Simulation summary

According to PET-OMat-S (machine-learned potential), NbOsP (F-43m) (remark: without LO-TO splitting) has a highest phonon wavenumber at q = 0 (without LO–TO splitting) of 246 cm^-1.
At the r2SCAN level, CrPt2Ni2 (C2/m) (remark: not the ground state) shows a theoretical density of 14.12 g/cm3, a mean nearest-neighbor separation of 2.594 Å, a cell length a of 8.247 Å, a b-axis length of 3.782 Å, a unit-cell edge length c of 5.859 Å and a lattice angle β of the conventional cell of 133.9 deg.
At the LDA (VWN) level, Cs2TlInBr4 (P2/m) shows a calculated electronic band gap of 2.52 eV.
At the PBEsol level, Hf3N2 (R-3m) (at the lattice parameters of Ti3N2) shows a D(E) averaged from about 0.2 eV below to about 0.2 eV above EF of 0.344 states/eV per atom, a free-carrier plasma energy averaged over all directions of 4.007 eV, a free-carrier plasma energy in the ab plane of 3.503 eV, a c-axis unscreened plasma energy of 4.860 eV, an orientation-averaged ρλ product of 15.74 10⁻¹⁶ Ω m² and a (ρλ)_ab of 17.39 10⁻¹⁶ Ω m².
At the r2SCAN level, CaMgC3 (Pmn21) shows a cell length a of 3.942 Å, a b-axis length of 5.733 Å, a unit-cell edge length c of 6.453 Å, a theoretical density of 2.286 g/cm3 and a mean nearest-neighbor separation of 1.708 Å.
According to r2SCAN, AgCuTl2S4 (I-42m) (biaxially strained by +1.2% in the (001) plane) has an E(ε) − E(0) of 0.969 meV per atom and an average in-plane stress (tensile positive) of 0.540 GPa.
According to PBEsol, CsCuSe (Cmcm) has an E_f of -0.64 eV/atom.
At the r2SCAN level, In2Ga2PAs3 (R3m) (pressure: 2 GPa) shows a lowest Γ-point phonon frequency excluding acoustic modes (imaginary reported as negative) of 38.97 cm^-1.
According to OFR2, ordered Ba0.75Ca0.25Se (Pm-3m) has a conduction-band effective mass of 0.42 m_e.
According to PET-OMAD-S (machine-learned potential), HfSn2PtS8 (C2/m) has a K0 of 38 GPa.
According to SevenNet-l3i5 (machine-learned potential), K2SrCdBiSb (I212121) has a lowest Γ-point phonon frequency excluding acoustic modes (imaginary reported as negative) of 32.36 cm^-1.
At the PBEsol level, ordered ZnSe0.75Te0.25 (P3m1) shows an E_f of -0.58 eV/atom.
According to PBEsol, Sc2S3 (R-3c) (+1.6% biaxial strain in the (11-20) plane, other dimensions held) (remark: without LO-TO splitting) has a highest phonon wavenumber at q = 0 (without LO–TO splitting) of 328 cm^-1.
According to PBEsol, ordered Mg0.6Zn0.4 (Immm) (remark: doubtful: it relaxed to a cell whose proportions differ from the given one's by over 8%) has a D(E) averaged from about 0.4 eV below to about 0.4 eV above EF of 0.323 states/eV per atom.
At the PBEsol+U level, Cs2MnF5 (P4/mmm) shows a net magnetization of 0.00 Bohr magnetons per atom.
According to PBEsol, Ir4Ni (R-3m) (-2% biaxial strain in the (0001) plane) has an atomic volume of 13.1 Å^3/atom.
At the AM05 level, Sc5InN6 (Pmmm) (remark: doubtful: it includes the strain energy of another functional's geometry) shows an E_f of -1.79 eV/atom.
According to r2SCAN, ScRuGe (P-62m) has an E_f of -0.86 eV/atom.
According to r2SCAN, ZnRhIn2 (P4/mmm) has a theoretical density of 9.450 g/cm3, a mean nearest-neighbor separation of 2.833 Å, a cell length a of 4.703 Å, a unit-cell edge length c of 3.161 Å and an average nearest-neighbor distance at the 8-coordinate Zn site of 2.833 Å.
According to HSE06, CoTlSi (P21/m) (remark: without LO-TO splitting) has a highest phonon wavenumber at q = 0 (without LO–TO splitting) of 401 cm^-1.
At the r2SCAN level, ScGaAlN3 (I4mm) (at 4 GPa) shows a cell length a of 3.038 Å, a unit-cell edge length c of 12.58 Å, a theoretical density of 5.253 g/cm3, a mean nearest-neighbor separation of 2.021 Å, a shortest Sc–neighbor distance in the first coordination shell of 2.149 Å and a maximum distance from Sc to its first-shell neighbors of 2.193 Å.
According to TM, hexagonal Na3P (P63/mmc) has an E_f of -0.34 eV/atom. Experiment gives it a formation enthalpy of -32 kcal/mol (Na3As type).
According to r2SCAN, NbMnIrNi (Pmmm) has a theoretical density of 11.98 g/cm3, a mean nearest-neighbor separation of 2.669 Å, a cell length a of 3.744 Å, a b-axis length of 3.805 Å, a unit-cell edge length c of 3.878 Å and an average nearest-neighbor distance at the 12-coordinate Nb site of 2.694 Å.
According to SCAN+rVV10, PbMg5Se6 (C2/m) has an atomic volume of 21.8 Å^3/atom.